DFT results

With r²SCAN+rVV10, we obtain for a bilayer of GaSe-type Ga2SSe (Se-Ga-Ga-S from the bottom) on GaS sliding from AbbA BccB to AbbA CaaC stacking (stacking sequence read from the bottom up, capital letters denote anions, lattice-matched by strain) (remark: not checked against measurements) an interlayer binding energy (in AbbA CaaC stacking) of 15.25 meV/Å², a sliding barrier (out of AbbA CaaC stacking) of 13.45 meV per unit cell, a sliding barrier per area (out of AbbA CaaC stacking) of 1.187 meV/Å² and a sliding barrier (out of AbbA BccB stacking) of 11.49 meV per unit cell.